V_O near the SiO2/Si(001) interface, model 2, 0.2 Å into the amorphous SiO2 from interface 1, at a site bonded to 2 Si by HISS (remark: one site in one model; one charge is only metastable; the same calculation in HSE06 missed its lab check) -> thermodynamic transition level ε(+1/0) relative to the Si valence band maximum -1.86 eV